First-principles data

Formula; System; Method; Remark; Principal ²⁷Al hyperfine value (smallest in size) [MHz]; Principal ²⁷Al hyperfine value (middle in size) [MHz]; Principal ²⁷Al hyperfine value (largest in size) [MHz]
wurtzite aluminum nitride; vacancy–sulfur defect pair (Va_{Al}–S_{N}), charge -1, spin 1/2, about C1 symmetry, nucleus: Al with 4 N at 1.87 to 1.90 Å, 1.87 Å from the atom with the most spin; HSE06 hybrid DFT; the isotropic part lacks core polarization; -26.7; -30.3; -31.0
α-aluminium oxide; zinc–nitrogen defect pair (Zn_{Al}–N_{O}), charge -1, spin 1/2, about C1 symmetry, nucleus: Al with 5 O at 1.87 to 1.98 Å and 1 N at 1.88 Å, 1.88 Å from the atom with the most spin; HSE06 hybrid DFT; the isotropic part lacks core polarization; -24.6; -28.3; -28.8